[r2SCAN] zirconium carbide (No. 225), Os interstitial (Os_{i}): Bader charge on Os = 0.14 e, local magnetic moment on Os = 0 μ_B, defect relaxation volume = 25.9 Å³, d_min(Os-C) = 1.95 Å, d_min(Os-Zr) = 2.24 Å